Calculated properties

Co$_2$Ga$_5$Ge (Pnnm) by r²SCAN => ΔE$_f$ -0.09 eV atom⁻¹
LiB$_2$H$_7$ (Cc) by PBE => ΔE$_f$ -0.20 eV atom⁻¹